DFT results

hexagonal Al2 Fe3 Ge1 (P6_3/mmc), Ru-for-Fe substitution, 1 in every 18 substituted by MS-PBEl → density of states within about 0.4 eV of the Fermi energy 0.422 states/eV per atom, near-EF spin polarization -37.35 %, total spin moment per cell 29.28 Bohr magnetons, maximum site-projected spin moment 1.944 Bohr magnetons
trigonal La1 Pd1 Sn1 (P31m), neutral Pd-on-Sn antisite defect, periodic cell with 27 atoms by LDA → density of states within about 0.4 eV of the Fermi energy 0.512 states/eV per atom
Y3InO (P63/mmc) by HLE17 → density of states within about 0.4 eV of the Fermi energy 0.859 states/eV per atom
cubic Hf4 O1 (Pm-3m) by vdW-DF3-opt1 → density of states within about 0.4 eV of the Fermi energy 0.767 states/eV per atom
cubic Cu1 Pt1 (Pm-3m) by HSE06 (remark: doubtful: the average over energy may be far from the value at the Fermi level itself, and can even change the other way) → density of states within about 0.4 eV of the Fermi energy 0.625 states/eV per atom
half-Heusler MgNiSb (F-43m), Ag-for-Mg substitution, 1 in every 8 substituted by rSCAN → density of states within about 0.4 eV of the Fermi energy 0.475 states/eV per atom
monoclinic Ag2 Ca4 Sr1 (P2_1/m), neutral vacancy on the Ca sublattice (3-fold site), periodic cell with 28 atoms by HSE06 → density of states within about 0.4 eV of the Fermi energy 0.691 states/eV per atom
LaTiAlGe2 (I-4m2), neutral Ti vacancy, 25-atom cell by r2SCAN+SOC → density of states within about 0.4 eV of the Fermi energy 0.602 states/eV per atom
tetragonal Pd5 Ti3 (P4/mmm), Cd-for-Pd substitution (next to 5 Pd and 5 Ti), 10% Cd-doped by mTASK → density of states within about 0.4 eV of the Fermi energy 0.586 states/eV per atom
Ba2Au (P-3m1), Ni substituting for Au, 1 in 9 by PBEsol → density of states within about 0.4 eV of the Fermi energy 0.776 states/eV per atom
tetragonal As2 Ir2 Sr1 (I4/mmm), Si-for-As substitution, 1 in every 10 substituted by r2SCAN → density of states within about 0.4 eV of the Fermi energy 0.382 states/eV per atom
hexagonal Hf1 Re4 Zr1 (P6_3mc) by rSCAN → density of states within about 0.4 eV of the Fermi energy 0.831 states/eV per atom
Sc2Pt4AlSi3 (P-4m2) by optB88-vdW → density of states within about 0.4 eV of the Fermi energy 0.533 states/eV per atom
triclinic Al7 Ti3 (P-1), Ga-for-Al substitution (site 3 of 4), 1 in every 21 substituted by OFR2 → density of states within about 0.4 eV of the Fermi energy 0.459 states/eV per atom
tetragonal Pd2 Sr1 Zr1 (P4/mmm), neutral vacancy on the Pd sublattice, periodic cell with 32 atoms by HSE06 → density of states within about 0.4 eV of the Fermi energy 0.516 states/eV per atom
Y3Ru2Au (P4/mmm), Li substituting for Au, 1 in 4 by r2SCAN+SOC → density of states within about 0.4 eV of the Fermi energy 0.505 states/eV per atom
monoclinic S5 Ta1 Te3 W3 (Pm), P-for-S substitution (site 2 of 5), 1 in every 10 substituted by HSE06 → density of states within about 0.4 eV of the Fermi energy 0.282 states/eV per atom
hexagonal Au1 C2 Sn1 Zr4 (P-6m2), neutral vacancy on the Sn sublattice, periodic cell with 32 atoms by HSE06 → density of states within about 0.4 eV of the Fermi energy 0.545 states/eV per atom
orthorhombic Ba1 Zn2 (Imma) by r2SCAN+SOC → density of states within about 0.4 eV of the Fermi energy 0.630 states/eV per atom
Y3Cu2Ga9 (C2/m), Sn substituting for Ga (6-fold site), 1 in 18 by LDA → density of states within about 0.4 eV of the Fermi energy 0.316 states/eV per atom
trigonal Ag4 Ge2 Sc3 (P31m), neutral vacancy on the Ag sublattice (9-fold site), periodic cell with 27 atoms by OFR2 → density of states within about 0.4 eV of the Fermi energy 0.519 states/eV per atom
tetragonal As4 Cu1 Zr2 (P-4m2), Sn-for-As substitution (site 1 of 3), 1 in every 16 substituted by AM05 → density of states within about 0.4 eV of the Fermi energy 0.270 states/eV per atom
WTaMoRu5 (Cm) by HISS → density of states within about 0.4 eV of the Fermi energy 0.503 states/eV per atom, mixing enthalpy with respect to Fmm2 WMo2Ru5 and Fmm2 WTa2Ru5 -2.946 meV per atom
rhombohedral As2 In5 N3 (R-3m), P-for-N substitution (site 1 of 2), 16.7% P-doped by PBEsol → density of states within about 0.4 eV of the Fermi energy 0.291 states/eV per atom
orthorhombic Al1 Cu3 Zr2 (Fmmm) by PBEsol → density of states within about 0.4 eV of the Fermi energy 0.545 states/eV per atom
rhombohedral O8 Pd3 Sb1 (R-3m), neutral Sb-on-Pd antisite defect, periodic cell with 24 atoms by r2SCAN → density of states within about 0.4 eV of the Fermi energy 0.438 states/eV per atom
trigonal S3 Se5 Ta2 W2 (P3m1), neutral vacancy on the S sublattice (site 2 of 3), periodic cell with 36 atoms by optB88-vdW → density of states within about 0.4 eV of the Fermi energy 0.381 states/eV per atom
beta-Pt2Si, Cr-for-Si substitution (site 1 of 2), 16.7% Cr-doped by PBEsol → density of states within about 0.4 eV of the Fermi energy 0.467 states/eV per atom, near-EF spin polarization 49.21 %, total spin moment per cell 2.029 Bohr magnetons, maximum site-projected spin moment 2.110 Bohr magnetons
cubic Fe3 N1 Pt1 (Pm-3m) by PBEsol+SOC → density of states within about 0.4 eV of the Fermi energy 0.917 states/eV per atom, maximum site-projected spin moment 2.522 Bohr magnetons, maximum absolute m_orb over all atomic sites 0.133 Bohr magnetons
rock-salt InP, Ag-for-In substitution, 12.5% Ag-doped by r2SCAN+SOC → density of states within about 0.4 eV of the Fermi energy 0.437 states/eV per atom
monoclinic N6 Sc3 Ta1 Ti2 (C2/m), Nb-for-Ti substitution, 1 in every 6 substituted by HSE06 → density of states within about 0.4 eV of the Fermi energy 0.262 states/eV per atom
trigonal Ca1 Ga2 Mg1 Pd2 (P-3m1) by HSE06 (remark: doubtful) → density of states within about 0.4 eV of the Fermi energy 0.365 states/eV per atom